First-principles data

* Na2Au in I4/mcm: r2SCAN+rVV10 mean surface energy of the equilibrium shape 0.49 J/m², share of the equilibrium shape on its main form of face 26 %, flatness of the equilibrium shape 1, elongation of the equilibrium shape 1.05, sphericity of the equilibrium shape 0.97, formation energy of a 5 nm particle -0.142 eV per atom
* LaBi5Sb2S12 in P21/m: r2SCAN+rVV10 (remark: with most of the surface rearranged) mean surface energy of the equilibrium shape 0.40 J/m², share of the equilibrium shape on its main form of face 36 %, flatness of the equilibrium shape 1.29, elongation of the equilibrium shape 1.43, sphericity of the equilibrium shape 0.87, formation energy of a 5 nm particle -0.579 eV per atom
* PaHfC2 in R-3m: DFT-r2SCAN mean surface energy of the equilibrium shape 1.52 J/m², flatness of the equilibrium shape 1, elongation of the equilibrium shape 1.01, formation energy of a 5 nm particle -0.577 eV per atom
* TaSiSe in P4/nmm: r2SCAN+rVV10 mean surface energy of the equilibrium shape 0.53 J/m², share of the equilibrium shape on its main form of face 72 %, flatness of the equilibrium shape 6.3, elongation of the equilibrium shape 1, sphericity of the equilibrium shape 0.57, formation energy of a 5 nm particle -0.514 eV per atom
* hexagonal GeSb4Te7 in P-3m1: vdW-DF-cx mean surface energy of the equilibrium shape 0.35 J/m², share of the equilibrium shape on its main form of face 46 %, flatness of the equilibrium shape 2.17, elongation of the equilibrium shape 1, sphericity of the equilibrium shape 0.83, formation energy of a 5 nm particle -0.019 eV per atom
* Co4AlSi3 in Im-3m: DFT-r2SCAN mean surface energy of the equilibrium shape 1.60 J/m², flatness of the equilibrium shape 1, elongation of the equilibrium shape 1, formation energy of a 5 nm particle -0.311 eV per atom
* Fe8SnSe18 in P-1: r2SCAN+rVV10 mean surface energy of the equilibrium shape 0.70 J/m², share of the equilibrium shape on its main form of face 55 %, flatness of the equilibrium shape 2.11, formation energy of a 5 nm particle -0.186 eV per atom
* KMo2O4 in P-1: DFT-r2SCAN mean surface energy of the equilibrium shape 0.78 J/m², share of the equilibrium shape on its main form of face 38 %, flatness of the equilibrium shape 2.18, elongation of the equilibrium shape 1.2, sphericity of the equilibrium shape 0.80, formation energy of a 5 nm particle -1.976 eV per atom
* CsTaW3O12 in P213: DFT-PBEsol (remark: with most of the surface rearranged) mean surface energy of the equilibrium shape 0.61 J/m², share of the equilibrium shape on its main form of face 61 %, flatness of the equilibrium shape 1, elongation of the equilibrium shape 1, sphericity of the equilibrium shape 0.89, formation energy of a 5 nm particle -2.321 eV per atom
* FeSn(BO3)2 in R-3: DFT-r2SCAN mean surface energy of the equilibrium shape 0.95 J/m², share of the equilibrium shape on its main form of face 47 %, flatness of the equilibrium shape 1.23, elongation of the equilibrium shape 1, sphericity of the equilibrium shape 0.90, formation energy of a 5 nm particle -2.050 eV per atom
* Cu3Sn in P4/nmm: DFT-r2SCAN mean surface energy of the equilibrium shape 0.73 J/m², share of the equilibrium shape on its main form of face 49 %, flatness of the equilibrium shape 2.4, elongation of the equilibrium shape 1, sphericity of the equilibrium shape 0.83, formation energy of a 5 nm particle 0.216 eV per atom
* Nb2PdS6 in C2/m: r2SCAN+rVV10 mean surface energy of the equilibrium shape 0.39 J/m², share of the equilibrium shape on its main form of face 59 %, flatness of the equilibrium shape 2.64, elongation of the equilibrium shape 1.95, formation energy of a 5 nm particle -0.883 eV per atom